Calculated properties

Within DFT-PBE, ordered Na₀.₇₅Li₀.₂₅FeO₂ (No. 1) is found to have a net magnetic moment μ of 0.00 Bohr magnetons per atom.

AlCu2GaO4 (P-3m1) was studied in DFT-PBEsol, where its modulus of rigidity (Hill average) equals 70.61 GPa, its isotropic Young's modulus in the Voigt–Reuss–Hill (VRH) scheme equals 186.6 GPa, its C11 equals 267.9 GPa, its C12 equals 82.55 GPa and its C13 equals 102.5 GPa.

Li₂MnV₃O₈ (No. 160) (2 GPa, relaxed from R3m) was studied in AM05+U, where its largest local spin magnetic moment μ_spin equals 4.486 μB.

YSi₂NbO₈ (No. 82) (ε_biax = +1.5% in the (100) plane, all other strains zero) was studied in SevenNet-0+D3(BJ) (machine-learned potential), where its strain energy per atom equals 5.640 meV per atom and its average in-plane stress (σxx + σyy)/2 (tensile > 0) equals 5.753 GPa.

When unstrained TiO2 (anatase, I41/amd) is measured, the electron mass is 1 m_e (approximate). TiO₂(B) (biaxially strained by +1.5% in the (001) plane) was studied in GFN1-xTB (tight binding) (remark: doubtful), where its conduction-band effective mass equals 2.65 m_e.

Within vdW-DF-cx, SnGeSi4O12 (C2) is found to have a calculated electronic band gap of 3.42 eV.

When unstrained V4GaS8 (F-43m) is measured, the saturation moment per atom is 0.062 μB. lacunar spinel V₄GaS₈ (No. 216) (+1.2% uniaxial deformation along [001]) was studied in DFT-PBE, where its net magnetic moment μ equals 0.38 Bohr magnetons per atom.

Rb₂PdF₆ (No. 225) (ε_biax = -3% in the (001) plane, all other strains zero) was studied in DFT-PBEsol (remark: without LO-TO splitting), where its highest phonon wavenumber at q = 0 (without LO–TO splitting) equals 596 1/cm.

Sc₅InN₆ (No. 12) was studied in DFT-PBEsol, where its formation energy from the elements equals -1.67 eV per atom.

ordered CuCl₀.₇₅Br₀.₂₅ (No. 156) ([11̄00] axis strained by +2.4%, remaining dimensions unchanged) was studied in DFT-PBEsol, where its calculated direct gap Eg,dir equals 0.473 eV.

Within SevenNet-l3i5 (machine-learned potential), KLaSn₂O₆ (No. 123) is found to have a lowest ω_opt(Γ) (< 0 if imaginary) of 38.61 1/cm.

Within MS2, Ge2SnTiO6 (P4/mmm) (remark: doubtful) is found to have a mh* (harmonic average over directions) of 1.431 m_e.

Within DFT-PBE, CuBiOTe (P4/nmm) (-1.5% uniaxial strain along [001]) is found to have a V/N of 19.9 Å3/atom.

Within revPBE, an isolated sheet of SnSe₂ is found to have a conduction band minimum below the vacuum level of 5.16 eV.

Within DFT-PBE, AuCu₅Sn₆ (No. 12) (+0.5% uniaxial deformation along [100]) is found to have a calculated electronic band gap of 0.00 eV.

Within DFT (r2SCAN), an isolated sheet of BiSbSeTe₂ is found to have a conduction-band effective mass of 0.11 m_e.